Computed values

| Compound | Method | Remark | Activation barrier from the adsorbed reactant [eV] |
|---|---|---|---|
| *CH₃C(CH)CHC(CH)CH₃ → *CH₃C(C)CHC(CH)CH₃ + *H over Ru(101̄5) | RPBE//rev-vdW-DF2 | - | 0.34 |
| cyclo[CH(O)CHCHCHCHCH]* + * → cyclo[CCHCH(O)CHCHCH]* + H* over Mo(321) | r²SCAN+rVV10//rev-vdW-DF2 | the same calculation in rev-vdW-DF2 missed its lab check | 1.21 |
| *CH₂OH → *HCHO + *H over Co(0001) | r²SCAN+rVV10//rev-vdW-DF2 | the same calculation in rev-vdW-DF2 missed its lab check | 0.81 |
| the reaction CH2C(CH2)NCHC* → CH2C(CH2)N* + CHC* on Si-terminated NiSi2(111) | optB88-vdW//rev-vdW-DF2 | the same calculation in rev-vdW-DF2 missed its lab check | 1.36 |